First-principles data

PET-OMat-S (machine-learned potential) gives GaAlNAs (11-20) (P3m1) (d_slab = 5.3 Å) a surface energy of 0.30 J m-2. r2SCAN+rVV10 gives the (100) surface of TiAl (P4/nmm) (8.4 Å film) (remark: doubtful: it includes the strain energy of another functional's geometry) a surface energy of 1.78 J m-2. AM05 predicts that GaAl4P4As (11-20) (R3m) (d_slab = 7.8 Å) (remark: doubtful: it includes the strain energy of another functional's geometry) has a surface energy of 0.89 J m-2. rev-vdW-DF2 gives BaCu2As2 (100) (I4/mmm) (d_slab = 4.2 Å) (remark: doubtful: it includes the strain energy of another functional's geometry) a surface energy of 0.86 J m-2. SevenNet-0 (machine-learned potential) predicts that AgGaAsBr (010) (Cc) (d_slab = 12.5 Å) has a surface energy of 0.11 J m-2. PET-OMat-S (machine-learned potential) gives a (11-20)-oriented surface of greenockite (CdS) (d_slab = 4.1 Å) a surface energy of 0.27 J m-2. r2SCAN+rVV10 gives the (11-20) surface of WC-type NbN (P-6m2) (4.4 Å film) (remark: doubtful: it includes the strain energy of another functional's geometry) a surface energy of 3.52 J m-2. PET-OMat-S (machine-learned potential) gives KScSTe (11-20) (R3m) (d_slab = 6.1 Å) a surface energy of 0.42 J m-2. PBE+D3(BJ) gives the (100) surface of RbGeCl3 (P21/m) (16.4 Å film) (remark: doubtful: it includes the strain energy of another functional's geometry) a surface energy of 0.23 J m-2. PBEsol predicts that body-centered cubic K (110) (d_slab = 18.7 Å) (remark: doubtful: it includes the strain energy of another functional's geometry) has a surface energy of 0.12 J m-2. Measurements on K (Im-3m) find a mean surface energy of 0.12 J/m². PBE predicts that monoclinic ZrO2 (001) (d_slab = 10.6 Å) has a surface energy of 1.20 J m-2. In experiments on ZrO2 (monoclinic, P21/c), the mean surface energy is 3.4 J/m² (surface enthalpy, anhydrous surface, averaged over facets, calorimetry on nanoparticles). PBE predicts that Al3Ga3As4Sb2 (010) (Cm) (d_slab = 18.8 Å) has a surface energy of 0.64 J m-2. MACE-MPA-0+D3(BJ) (machine-learned potential) gives HfZrO4 (110) (I41/a) (d_slab = 7.1 Å) a surface energy of 1.30 J m-2. SevenNet-l3i5 (machine-learned potential) gives CuAu-type NaBi (101) (d_slab = 11.3 Å) a surface energy of 0.21 J m-2. CHGNet 0.3.0 (machine-learned potential) gives Sn2CGe (100) (Pmn21) (d_slab = 3.9 Å) a surface energy of 0.58 J m-2. PBE predicts that CuPt-ordered InAlP2 (11-20) (R3m) (d_slab = 6.0 Å) (remark: doubtful: it includes the strain energy of another functional's geometry) has a surface energy of 0.74 J m-2.